Simulation summary

Task: estimate the r²SCANh result for BeSnAsP (Cc).
Answer: optical permittivity ε$_{opt}$ 10.01, frequency of the lowest-lying optic mode at the zone centre 95 1/cm and max. Gamma-point phonon frequency (incl. LO/TO splitting) 581 1/cm

Task: estimate the r²SCAN result for SbP2O7 (P21/c).
Answer: optical permittivity ε$_{opt}$ 2.95, frequency of the lowest-lying optic mode at the zone centre 33 1/cm, max. Gamma-point phonon frequency (incl. LO/TO splitting) 1285 1/cm, lowest polar transverse optical phonon frequency ω$_{TO}$ 85 1/cm and static birefringence 0.368

Task: estimate the r²SCANh result for Ca3Al2Si3O12 (Ia-3d).
Answer: optical permittivity ε$_{opt}$ 2.98, frequency of the lowest-lying optic mode at the zone centre 155 1/cm and max. Gamma-point phonon frequency (incl. LO/TO splitting) 1022 1/cm

Q: What does HSEsol give for tetragonal TlCl$_2$ (#88)?
A: The optical permittivity ε$_{opt}$ is 3.49, the frequency of the lowest-lying optic mode at the zone centre is 25 1/cm and the max. Gamma-point phonon frequency (incl. LO/TO splitting) is 306 1/cm.

Q: What does r²SCAN give for tetragonal ordered MgSe$_{0.5}$S$_{0.5}$ (#115)?
A: The optical permittivity ε$_{opt}$ is 4.01.

Task: estimate the r²SCANh result for Pb4Hf3TiO12 (Pm).
Answer: optical permittivity ε$_{opt}$ 5.28, frequency of the lowest-lying optic mode at the zone centre 31 1/cm and max. Gamma-point phonon frequency (incl. LO/TO splitting) 802 1/cm

Task: estimate the r²SCAN result for tetragonal ordered In$_{0.5}$Al$_{0.5}$Sb (#115).
Answer: optical permittivity ε$_{opt}$ 11.98

Q: What does r²SCAN give for monoclinic Sr$_3$CaN$_2$Cl$_2$ (#8)?
A: The optical permittivity ε$_{opt}$ is 4.29, the frequency of the lowest-lying optic mode at the zone centre is 97 1/cm, the max. Gamma-point phonon frequency (incl. LO/TO splitting) is 470 1/cm and the average frequency ω$_{avg}$ of the polar lattice vibrations is 164 1/cm.

Q: What does r²SCAN give for monoclinic Ag$_2$BeSiS$_4$ (#7)?
A: The optical permittivity ε$_{opt}$ is 5.84.

Q: What does PBE0 give for Sr3Al2O6 (I4/mmm)?
A: The optical permittivity ε$_{opt}$ is 3.28, the frequency of the lowest-lying optic mode at the zone centre is 100 1/cm and the max. Gamma-point phonon frequency (incl. LO/TO splitting) is 776 1/cm.

Q: What does r²SCAN give for Ba3Lu2In2O9 (R32)?
A: The optical permittivity ε$_{opt}$ is 4.20, the frequency of the lowest-lying optic mode at the zone centre is 6 1/cm and the max. Gamma-point phonon frequency (incl. LO/TO splitting) is 694 1/cm.

Task: estimate the r²SCAN result for monoclinic InSe$_2$ (#12).
Answer: optical permittivity ε$_{opt}$ 9.25

Q: What does HSEsol give for In3GaSb4 (P-43m)?
A: The optical permittivity ε$_{opt}$ is 14.16, the frequency of the lowest-lying optic mode at the zone centre is 43 1/cm and the max. Gamma-point phonon frequency (incl. LO/TO splitting) is 212 1/cm.

Task: estimate the HSE result for orthorhombic CuCdGaS$_3$ (#20).
Answer: optical permittivity ε$_{opt}$ 5.89, frequency of the lowest-lying optic mode at the zone centre 60 1/cm and max. Gamma-point phonon frequency (incl. LO/TO splitting) 372 1/cm

Q: What does r²SCAN give for Cu3TaSe4 (I-42m)?
A: The optical permittivity ε$_{opt}$ is 12.53.

Q: What does HSE06, on the structure from r²SCAN+U give for orthorhombic SrV$_3$O$_7$ (#59)?
A: The optical permittivity ε$_{opt}$ is 3.50.